First-principles data

- Y2HfIn3 (space group P4/mmm), on the lattice of Sc2HfIn3: PBEsol phonon-limited in-plane resistivity ρab at room temperature 18.10 μΩ·cm, 300 K lattice-scattering resistivity along c 62.93 μΩ·cm, dimensionless electron–phonon coupling λel-ph 0.351, electron mean free path at room temperature 6.789 nm
- NiAuSn2 (space group P-3m1): PBEsol phonon-limited in-plane resistivity ρab at room temperature 8.638 μΩ·cm, 300 K lattice-scattering resistivity along c 19.45 μΩ·cm, dimensionless electron–phonon coupling λel-ph 0.417, electron mean free path at room temperature 11.44 nm
- ZrRu4Zn2Ge (space group No. 123): r2SCAN phonon-limited in-plane resistivity ρab at room temperature 22.33 μΩ·cm, 300 K lattice-scattering resistivity along c 29.22 μΩ·cm, dimensionless electron–phonon coupling λel-ph 0.412, electron mean free path at room temperature 3.967 nm
- Ta2V2C3 (space group No. 160), in the unit cell of Ta2Nb2C3: PBEsol (remark: doubtful) phonon-limited in-plane resistivity ρab at room temperature 130.6 μΩ·cm, 300 K lattice-scattering resistivity along c 216.1 μΩ·cm, dimensionless electron–phonon coupling λel-ph 0.759, electron mean free path at room temperature 2.568 nm
- Ti3MoSi2 (space group No. 123): r2SCAN phonon-limited in-plane resistivity ρab at room temperature 79.63 μΩ·cm, 300 K lattice-scattering resistivity along c 57.08 μΩ·cm, dimensionless electron–phonon coupling λel-ph 0.518, electron mean free path at room temperature 3.323 nm
- TaV5 (space group No. 164): PBEsol (remark: doubtful) phonon-limited in-plane resistivity ρab at room temperature 40.07 μΩ·cm, 300 K lattice-scattering resistivity along c 33.32 μΩ·cm, dimensionless electron–phonon coupling λel-ph 1.325, electron mean free path at room temperature 1.499 nm
- PtZnAg2 (space group P4mm), on the lattice of PtAuAg2: r2SCAN phonon-limited in-plane resistivity ρab at room temperature 5.186 μΩ·cm, 300 K lattice-scattering resistivity along c 5.261 μΩ·cm, dimensionless electron–phonon coupling λel-ph 0.252, electron mean free path at room temperature 20.87 nm
- Sc2Al (space group No. 139): r2SCAN phonon-limited in-plane resistivity ρab at room temperature 36.76 μΩ·cm, 300 K lattice-scattering resistivity along c 45.79 μΩ·cm, dimensionless electron–phonon coupling λel-ph 0.390, electron mean free path at room temperature 4.016 nm